Simulation summary

At the LAK + Landauer transport level, the ruthenium-containing Σ = 13 (431)[-111] symmetrical tilt boundary in body-centred cubic Mo (substitutional at Mo site, 3.95 solute atoms/nm²) (remark: the same calculation in r2SCAN missed its lab check on pure metals' clean boundaries; may not be converged) shows a solute-induced increase in specific grain boundary resistance of 0.020 fΩ m², an ASR (area-specific resistance) of 0.883 fΩ m², a mean reflection coefficient for electrons of 50.1 % and a Landauer G/A of 0.5672 ×10¹⁵ S/m².

According to r2SCAN + Landauer transport, C at the Σ7 (111) twist grain boundary in fcc Cu (interstitial, 0.86 solute atoms/nm²) (remark: this method missed its lab check on pure metals' clean boundaries; the solute changed the boundary's structure; may not be converged) has a solute-induced increase in specific grain boundary resistance of 0.068 fΩ m², an ASR (area-specific resistance) of 0.172 fΩ m², a mean reflection coefficient for electrons of 16.1 % and a Landauer G/A of 0.9368 ×10¹⁵ S/m².

At the LAK + Landauer transport level, Cl at the Σ3 (112)[1-10] symmetric tilt grain boundary in fcc Rh (substituting for Rh, 1.41 solute atoms per nm²) (remark: the same calculation in r2SCAN missed its lab check on pure metals' clean boundaries; may not be converged) shows a solute-induced increase in specific grain boundary resistance of 0.063 fΩ m², an ASR (area-specific resistance) of 0.411 fΩ m², a mean reflection coefficient for electrons of 48.9 % and a Landauer G/A of 1.192 ×10¹⁵ S/m².

According to LDA + Landauer transport, Mn_Ni substitution at the Σ3 (112)[1-10] STGB in CsCl-type NiAl (solute concentration per unit boundary area: 1.24 nm⁻²) (remark: the same calculation in r2SCAN missed its lab check on pure metals' clean boundaries; what a magnetic solute adds depends strongly on the functional; may not be converged) has a solute-induced increase in specific grain boundary resistance of 0.167 fΩ m², an ASR (area-specific resistance) of 0.440 fΩ m², a mean reflection coefficient for electrons of 31.7 % and a Landauer G/A of 0.7193 ×10¹⁵ S/m².